Simulation summary

formula; system; method; remark; ε_vert(-1→0) − E_VBM(a-Si3N4) [eV]; E(q = 0, geometry of q = -1) − E(q = 0, relaxed geometry) [eV]; configuration coordinate displacement ΔQ for the 0/-1 transition [amu^½ Å]
regular Si atom (as a self-trapping site) near the interface of SiO2 on Si3N4; within a-Si3N4, 2.4 Å beyond interface 1, first shell of 4 N; DFT-HSE06; "one site in one model; this method missed its lab check"; 1.82; 1.55; 3.5